- gaseous MeCp, name: methylcyclopentadienyl radical: ωB97M-V//ωB97X-D3(BJ) (remark: not checked against measurements) EA_v 1.40 eV, negative-ion vertical detachment energy 1.82 eV